Simulation summary

At the ωB97M-V//ωB97X-D3(BJ) level, the gas-phase ion-pair formation e⁻ + GaHI2 → GaI2⁺ + H⁻ + e⁻ (remark: not checked against measurements) shows a 0 K thermochemical limit for the reaction of 9.69 eV. According to PBE0-D3(BJ)//ωB97X-D3(BJ), the dissociative attachment process e + CHBr → Br⁻ + CH in the gas phase (remark: not checked against measurements; a ground state's spin is unsure) has a 0 K thermochemical limit for the reaction of 0.18 eV. At the r²SCAN-D4//ωB97X-D3(BJ) level, the gas-phase dissociative ionization e⁻ + AsH2(iPr) → AsH(iPr) + H⁺ + 2 e⁻ (remark: not checked against measurements) shows a 0 K thermochemical limit for the reaction of 16.62 eV. At the B2GP-PLYP-D3(BJ)//ωB97X-D3(BJ) level, the electron-induced cleavage of a free Mo(CO)₅(PF₃) molecule into neutral Mo(CO)₅, the PF₃⁺ fragment ion and 2 outgoing electrons (remark: not checked against measurements) shows a 0 K thermochemical limit for the reaction of 13.03 eV. At the r²SCAN-D4//ωB97X-D3(BJ) level, the gas-phase ion-pair formation e⁻ + tBu-dad → (CH3)3CNCHCHN⁻ + tBu⁺ + e⁻ (parent molecule: 1,4-di-tert-butyl-1,4-diazabutadiene) (remark: not checked against measurements) shows a 0 K thermochemical limit for the reaction of 8.70 eV. According to B2GP-PLYP-D3(BJ)//ωB97X-D3(BJ), the dissociative attachment process e + SeO₂Br → O⁻ + SeOBr in the gas phase (remark: not checked against measurements) has a 0 K thermochemical limit for the reaction of 1.07 eV. According to ωB97M-V//ωB97X-D3(BJ), the gas-phase dissociative electron attachment e⁻ + InCl3(OMe2) → InCl3⁻ + Me2O (remark: not checked against measurements) has a 0 K thermochemical limit for the reaction of -1.38 eV. According to B2GP-PLYP-D3(BJ)//ωB97X-D3(BJ), electron-impact cracking of YCl₂ gas to YCl⁺ + Cl + 2e⁻ (remark: not checked against measurements) has a 0 K thermochemical limit for the reaction of 11.46 eV.